Calculations on cristobalite-like GeSe2 [I-42d] with r2SCAN+rVV10 yield a shear modulus of 14 GPa and a Young's modulus of 35 GPa. In experiments on GeSe2 (amorphous), the shear modulus is 10 GPa and the Young's modulus is 27.5 GPa.
With r2SCAN+rVV10, we obtain for monoclinic NaLa2Sb3SeI [C2/m] a shear modulus of 26 GPa and a Young's modulus of 66 GPa.
Calculations on tetragonal intermetallic ScPt4Zn11 [P4/mmm] with DFT-PBEsol yield a shear modulus of 54 GPa and a Young's modulus of 144 GPa.
Calculations on tetragonal dysprosium ruthenium germanide DyRu2Ge2 [I4/mmm] with DFT-r2SCAN yield a shear modulus of 66 GPa and a Young's modulus of 173 GPa.
Calculations on Sr2Mn2O5 [Pbam] with r2SCAN+U yield a shear modulus of 81 GPa and a Young's modulus of 199 GPa.
Calculations on anticotunnite Li2O with DFT-r2SCAN yield a shear modulus of 51 GPa and a Young's modulus of 126 GPa. Measurements on Li2O (Fm-3m) find a Young's modulus of 140 GPa (ceramic).
With DFT-r2SCAN, we obtain for orthorhombic copper oxide Cu2O3 [Fdd2] a shear modulus of 56 GPa and a Young's modulus of 144 GPa.
Calculations on orthorhombic Ba8Hf3Sb4O24 [Cmmm] with DFT-r2SCAN yield a shear modulus of 85 GPa and a Young's modulus of 211 GPa.
With DFT-r2SCAN, we obtain for Tb2Pd2Sn [P4/mbm] a shear modulus of 33 GPa and a Young's modulus of 89 GPa.
With r2SCAN+rVV10, we obtain for trigonal CaMgAsI [P-3m1] a shear modulus of 17 GPa and a Young's modulus of 41 GPa.
Calculations on rhombohedral NaTa(BO3)2 [R-3] with r2SCAN+rVV10 yield a shear modulus of 48 GPa and a Young's modulus of 119 GPa.
With r2SCAN+rVV10, we obtain for GaSiS [R-3m] a shear modulus of 28 GPa and a Young's modulus of 69 GPa.